{"compound": "Ba2SrAu", "space_group": "#123", "system": "V_Au (q = 0), 32-atom simulation cell, with respect to the elemental phases", "method": "PBEsol", "remark": "doubtful", "formation energy E_f [eV]": 1.5}
{"compound": "aluminium oxychloride", "system": "V_O (q = 0) in a sheet, 24-atom simulation cell, with respect to the elemental phases", "method": "PBEsol", "formation energy E_f [eV]": 6.5}
{"compound": "KAg2SbSe4", "space_group": "I-42m", "system": "neutral Se vacancy, 32-atom cell, from the pure elements", "method": "PBEsol", "formation energy E_f [eV]": 0.3}
{"compound": "LaAl2Si2", "space_group": "#139", "system": "Si_Al (q = 0), 45-atom simulation cell, with respect to the elemental phases", "method": "r²SCAN+SOC", "formation energy E_f [eV]": 1.2}
{"compound": "TaIrZn2", "space_group": "#119", "system": "V_Zn (q = 0) (site 2 of 2), 32-atom simulation cell, with respect to the elemental phases", "method": "PET-OMAD-S (machine-learned potential)", "formation energy E_f [eV]": 0.5}
{"compound": "In5GaPSb5", "space_group": "#8", "system": "V_In (q = 0) (site 5 of 5), 36-atom simulation cell, with respect to the elemental phases", "method": "r²SCAN+D3(BJ)", "remark": "doubtful", "formation energy E_f [eV]": 2.4}
{"compound": "alpha-MoB2", "space_group": "P6/mmm", "system": "neutral C interstitial, 24-atom cell, Mo-rich", "method": "LDA", "remark": "doubtful: it includes the strain energy of another functional's geometry", "formation energy E_f [eV]": 4.1}
{"compound": "Mg3ZnO4", "space_group": "P-43m", "system": "neutral Zn-on-Mg antisite, 32-atom cell, from the pure elements", "method": "HSE06", "remark": "doubtful: it includes the strain energy of another functional's geometry", "formation energy E_f [eV]": 2.3}
{"compound": "ordered Si0.5Ge0.5", "space_group": "#38", "system": "V_Si (q = 0) (next to 3 Ge and 1 Si), Ge-rich chemical potentials, 32 atoms per supercell, biaxial ε_∥ = +1.5% in (10-10)", "method": "PET-OMat-S (machine-learned potential)", "formation energy E_f [eV]": 2.7}
{"compound": "CsCaSbCl6", "space_group": "#149", "system": "O_i (q = 0), 27-atom simulation cell, with respect to the elemental phases", "method": "AM05", "formation energy E_f [eV]": 0.5}
{"compound": "cotunnite-type MnF2", "space_group": "Pnma", "system": "neutral Li interstitial, 24-atom cell, Mn-rich", "method": "HSE06", "remark": "not the ground state; doubtful: it includes the strain energy of another functional's geometry", "formation energy E_f [eV]": 2.1}
{"compound": "PdAuAg4", "space_group": "#12", "system": "Au_Pd (q = 0), 36-atom simulation cell, with respect to the elemental phases", "method": "r²SCAN+rVV10+SOC", "remark": "doubtful: it includes the strain energy of another functional's geometry", "formation energy E_f [eV]": 0.1}
{"compound": "WRh7", "space_group": "#225", "system": "V_Rh (q = 0) (next to 12 Rh), Rh-rich case, periodic cell with 32 atoms", "method": "r²SCAN", "remark": "doubtful", "formation energy E_f [eV]": 1.9}
{"compound": "Sr2Mg2Sb3", "space_group": "P-1", "system": "neutral Sb vacancy (3-fold site), 28-atom cell, from the pure elements", "method": "r²SCAN+rVV10", "remark": "doubtful: it includes the strain energy of another functional's geometry", "formation energy E_f [eV]": 3.2}
{"compound": "FeRh4ZnIn2", "space_group": "P4/mmm", "system": "neutral Rh vacancy, 32-atom cell, from the pure elements", "method": "PBEsol", "formation energy E_f [eV]": 1.1}
{"compound": "CaIrNi", "space_group": "C2/m", "system": "neutral Ir-on-Ni antisite, 36-atom cell, from the pure elements", "method": "optB88-vdW", "remark": "doubtful: it includes the strain energy of another functional's geometry", "formation energy E_f [eV]": -0.3}
{"compound": "NbAlC", "space_group": "#129", "system": "V_Al (q = 0), 48-atom simulation cell, with respect to the elemental phases", "method": "r²SCAN+D3(BJ)-ATM", "formation energy E_f [eV]": 0.4}
{"compound": "barium diselenite", "space_group": "#15", "system": "V_O (q = 0) (site 1 of 3), 32-atom simulation cell, with respect to the elemental phases", "method": "r²SCAN+D4", "remark": "doubtful: it includes the strain energy of another functional's geometry", "formation energy E_f [eV]": 2.1}
{"compound": "CuGaSiSe4", "space_group": "I-4", "system": "neutral Cu vacancy, 35-atom cell, from the pure elements", "method": "PBEsol", "formation energy E_f [eV]": 0.9}
{"compound": "ZrSn3S7Se", "space_group": "#156", "system": "S_i (q = 0), 36-atom simulation cell, with respect to the elemental phases", "method": "r²SCAN+D3(BJ)", "formation energy E_f [eV]": 1.3}
{"compound": "sodium lanthanum titanate", "space_group": "#146", "system": "Ti_La (q = 0), 40-atom simulation cell, with respect to the elemental phases", "method": "LDA", "remark": "doubtful: it includes the strain energy of another functional's geometry", "formation energy E_f [eV]": 3.6}
{"compound": "Ru3PdAl4", "space_group": "#47", "system": "V_Al (q = 0) (next to 6 Al, 2 Pd and 6 Ru), 32-atom simulation cell, with respect to the elemental phases", "method": "r²SCAN+D3(BJ)", "formation energy E_f [eV]": 4.6}
{"compound": "CdI3", "space_group": "C2", "system": "neutral I vacancy (site 1 of 4), 32-atom cell, Cd-rich", "method": "PBEsol", "formation energy E_f [eV]": 1.3}
{"compound": "FeCo3", "space_group": "#129", "system": "V_Fe (q = 0), Fe-rich case, periodic cell with 32 atoms", "method": "r²SCAN", "formation energy E_f [eV]": 2.5}
{"compound": "potassium tetrafluorobromate(III)", "space_group": "#140", "system": "V_F (q = 0), 24-atom simulation cell, with respect to the elemental phases", "method": "r²SCAN", "formation energy E_f [eV]": 2.5}
{"compound": "PbSn2HgTe4", "space_group": "#10", "system": "Te_Sn (q = 0) (site 1 of 2), 32-atom simulation cell, with respect to the elemental phases", "method": "BEEF-vdW", "remark": "doubtful: it includes the strain energy of another functional's geometry", "formation energy E_f [eV]": 0.8}
{"compound": "Y3Ru2Al9", "space_group": "#71", "system": "V_Y (q = 0) (17-fold site), 42-atom simulation cell, with respect to the elemental phases", "method": "BEEF-vdW", "remark": "doubtful: it includes the strain energy of another functional's geometry", "formation energy E_f [eV]": 4.1}
{"compound": "CsRbPtC2", "space_group": "#156", "system": "C_i (q = 0), 30-atom simulation cell, with respect to the elemental phases", "method": "HSE06", "remark": "doubtful: it includes the strain energy of another functional's geometry", "formation energy E_f [eV]": 3.7}
{"compound": "ScAl5N6", "space_group": "#115", "system": "V_N (q = 0) (site 2 of 3), 48-atom simulation cell, with respect to the elemental phases", "method": "vdW-DF-C09", "remark": "doubtful: it includes the strain energy of another functional's geometry", "formation energy E_f [eV]": 6.0}
{"compound": "CaZn2Al2", "space_group": "#139", "system": "Ca_Al (q = 0), 25-atom simulation cell, with respect to the elemental phases", "method": "optB88-vdW", "remark": "doubtful: it includes the strain energy of another functional's geometry", "formation energy E_f [eV]": 1.5}
{"compound": "Hf3TiVN5", "space_group": "R3m", "system": "neutral Ti-on-Hf antisite (site 3 of 3), 40-atom cell, from the pure elements", "method": "r²SCAN", "remark": "doubtful: the cells may differ in a second way, such as a distortion that only some of them made, so their differences needn't come from the stated change", "formation energy E_f [eV]": -0.3}
{"compound": "RhPt2B", "space_group": "#59", "system": "V_Pt (q = 0), 32-atom simulation cell, with respect to the elemental phases", "method": "BEEF-vdW", "remark": "doubtful: it includes the strain energy of another functional's geometry", "formation energy E_f [eV]": 1.1}